Formula; Symmetry; System; Theory; Remark; Result
Fe2CoPt intermetallic; I-4m2, tetragonal; -; hybrid DFT (HSE06); -; magnetic moment per atom 2.2 μ_B/atom
BSi2P; I-42d, tetragonal; -; HSEsol; -; "calculated largest spacing between adjacent energy levels near the Fermi level 0.887 eV; calculated energy gap between occupied and unoccupied states 0.887 eV"
mercury zinc sulfide HgZnS2; R3m, rhombohedral; (11-20) slab, 5.9 Å thick layer; mBEEF; -; ionization energy 6.3 eV
Be12Au intermetallic; I4/mmm, tetragonal; neutral N interstitial, simulation box of 52 atoms; DFT-PBEsol; -; density of states within about 0.4 eV of the Fermi energy 0.201 states/eV per atom
CsCaHClF; Pmmm, orthorhombic; -; PET-MAD-S 1.6 (machine-learned potential); -; average volume per atom 24 Å³ per atom
tin zinc telluride SnZnTe2; -; isolated sheet; HISS; doubtful; electron affinity (EA) 4.6 eV
manganese iridium selenide Mn3Ir2Se8; C2/m, monoclinic; -; DFT (r2SCAN); not the ground state; average volume per atom 22 Å³ per atom
Zr2TiGeO8; I-4, tetragonal; Al-on-Ge substitution, 1 of 4 replaced; hybrid DFT (HSE06); -; substitutional energy -0.4 eV
yttrium scandium germanide Y3ScGe8; C222, orthorhombic; -; DFT (r2SCAN); -; calculated band-gap energy 0.0 eV
TiPd2Au4 intermetallic; C2/m, monoclinic; W-on-Ti substitution, 1 of 4 replaced; DFT-PBEsol; -; substitutional energy 2.5 eV
tantalum niobium tungsten selenide Ta2NbWSe8; Pmm2, orthorhombic; N-on-Se substitution (next to 1 Ta and 2 W), 1 of 16 replaced; r2SCAN-L; doubtful: it includes the strain energy of another functional's geometry; substitutional energy 0.9 eV
BaFe2H6; P6/mmm; (10-11) surface, 12.3 Å film; DFT-PBEsol; -; surface energy γ 0.8 J/m^2
barium titanium manganese oxide Ba3Ti2MnO9; P-3m1, trigonal; -; EV93; -; largest on-site spin moment 2.716 μB
hafnium tantalum carbide HfTaC2; R-3m, rhombohedral; neutral Ta vacancy defect, 28-atom supercell, elemental reference states; rSCAN; doubtful: it includes the strain energy of another functional's geometry; formation enthalpy 6.2 eV
WNb6 intermetallic; C2/m, monoclinic; -; WC; -; density of states within about 0.4 eV of the Fermi energy 1.239 states/eV per atom
indium gallium antimonide In2GaSb3; C2/m, monoclinic; -; TM; -; density of states within about 0.4 eV of the Fermi energy 0.361 states/eV per atom